DFT results

Formula  Space group  Method  Volume [Å³/atom]
orthorhombic ordered Bi2Te0.5S2.5  Pmn21  rev-vdW-DF2  26.7
orthorhombic TaNbMoP3  Amm2  DFT-PBEsol  15.0